We ran MACE-MPA-0 (machine-learned potential) on a neutral Ti vacancy (site 2 of 2) in Zr2Ti3C5 (space group R-3m) (40-atom cell, from the pure elements) and found that its defect formation enthalpy ΔH_f is 7.94 eV.
When the (11-20) surface plane of Ga5N2P2Sb (space group R3m, rhombohedral) (t_film = 3.6 Å) is calculated with HSE06, the calculated smallest valence-to-conduction band gap at the same k-point is 2.601 eV.